Calculated properties

Crystal  Symmetry  Case  Method  Remark  Result
TiNi2Si2  I4/mmm  Al substituting for Si, 10% Al  HSE06  -  D(E) averaged from about 0.4 eV below to about 0.4 eV above EF 0.510 states/eV per atom
InB₅P₃As₃  Cm, No. 8  Te-on-As substitution (next to 3 B and 1 In), 1 in 9  r2SCAN+SOC  -  D(E) averaged from about 0.4 eV below to about 0.4 eV above EF 0.173 states/eV per atom
Sc₂Rh₄ZnGa  P4/mmm, No. 123  neutral Rh on the Ga site, 32-atom cell  PBEsol  -  D(E) averaged from about 0.4 eV below to about 0.4 eV above EF 0.531 states/eV per atom
Y₅Ge₃  Fmmm, No. 69  -  r2SCAN+rVV10  -  D(E) averaged from about 0.4 eV below to about 0.4 eV above EF 0.879 states/eV per atom
1T-niobium disulfide  -  As-on-S substitution, 1 in 18  r2SCAN+D3(BJ)  -  D(E) averaged from about 0.4 eV below to about 0.4 eV above EF 0.514 states/eV per atom
HfPd₃Al₂  P-3m1, No. 164  -  r2SCAN  -  D(E) averaged from about 0.4 eV below to about 0.4 eV above EF 0.429 states/eV per atom
Ir₄CoAl₅  P4/mmm, No. 123  -  r2SCAN  -  D(E) averaged from about 0.4 eV below to about 0.4 eV above EF 0.194 states/eV per atom; spin polarisation in the vicinity of the Fermi level 29.05 %; largest atomic spin magnetic moment 0.803 μB
copper cobaltite  Fd-3m, No. 227  neutral interstitial F atom, 28-atom cell  HSE06  -  D(E) averaged from about 0.4 eV below to about 0.4 eV above EF 0.000 states/eV per atom; total magnetic moment per cell 5 μB; largest atomic spin magnetic moment 1.008 μB
PuPt2  Fd-3m  neutral Pt vacancy, 24-atom cell  LDA  -  D(E) averaged from about 0.4 eV below to about 0.4 eV above EF 2.306 states/eV per atom; spin polarisation in the vicinity of the Fermi level 79.44 %; total magnetic moment per cell 41.33 μB; largest atomic spin magnetic moment 4.949 μB
Ca₅Mg  P-62m, No. 189  neutral Ca on the Mg site, 36-atom cell  HSE06  -  D(E) averaged from about 0.4 eV below to about 0.4 eV above EF 0.864 states/eV per atom
Zn2Al3  P-3m1  neutral B interstitial, 35-atom cell  HSE12  -  D(E) averaged from about 0.4 eV below to about 0.4 eV above EF 0.270 states/eV per atom
Mg₂NbRh₄In  P4/mmm, No. 123  neutral Rh vacancy, 32-atom cell  HSE06  -  D(E) averaged from about 0.4 eV below to about 0.4 eV above EF 0.290 states/eV per atom
ordered TiTa₂.₅Nb₀.₅  I4/mmm, No. 139  neutral Ta on the Nb site, 32-atom cell  HSE06  -  D(E) averaged from about 0.4 eV below to about 0.4 eV above EF 1.213 states/eV per atom
TiMoS2Se2  Pm  I substituting for S (site 3 of 4), 12.5% I  HISS  -  D(E) averaged from about 0.4 eV below to about 0.4 eV above EF 0.278 states/eV per atom
Pd3Se4  R-3m  Te substituting for Se (site 1 of 2), 1 in 16  rev-vdW-DF2  -  D(E) averaged from about 0.4 eV below to about 0.4 eV above EF 0.406 states/eV per atom
RhPdNiAl  F-43m, No. 216  -  r2SCAN  -  D(E) averaged from about 0.4 eV below to about 0.4 eV above EF 0.819 states/eV per atom; spin polarisation in the vicinity of the Fermi level -68.95 %; largest atomic spin magnetic moment 0.844 μB
TaIr₂Ga  P4/mmm, No. 123  neutral Ta vacancy, 32-atom cell  r2SCAN  -  D(E) averaged from about 0.4 eV below to about 0.4 eV above EF 0.402 states/eV per atom
Sn2Cd3SeTe4  I4/mmm  -  PBEsol  -  D(E) averaged from about 0.4 eV below to about 0.4 eV above EF 0.224 states/eV per atom
ZrZn₃  Pm-3m, No. 221  neutral Zn vacancy, 32-atom cell  PBEsol  -  D(E) averaged from about 0.4 eV below to about 0.4 eV above EF 0.608 states/eV per atom
Sr₄MoVO₈  Cmmm, No. 65  neutral O vacancy (next to 1 V), 28-atom cell  HSE06  -  D(E) averaged from about 0.4 eV below to about 0.4 eV above EF 0.044 states/eV per atom; spin polarisation in the vicinity of the Fermi level 91.84 %; total magnetic moment per cell 6 μB; largest atomic spin magnetic moment 1.505 μB
Sr2ScCuO6  Fm-3m  -  MS-PBEl  -  D(E) averaged from about 0.4 eV below to about 0.4 eV above EF 0.434 states/eV per atom
Mn4Fe3Ni5  Cm  -  PBEsol  not the ground state; doubtful  D(E) averaged from about 0.4 eV below to about 0.4 eV above EF 1.296 states/eV per atom; spin polarisation in the vicinity of the Fermi level -6.70 %; largest atomic spin magnetic moment 2.102 μB
ZrCuGe  I4/mmm, No. 139  Ga-on-Ge substitution, 10% Ga  SCAN+rVV10  -  D(E) averaged from about 0.4 eV below to about 0.4 eV above EF 0.366 states/eV per atom
LaIrAl  Pnma, No. 62  -  rev-vdW-DF2  -  D(E) averaged from about 0.4 eV below to about 0.4 eV above EF 0.596 states/eV per atom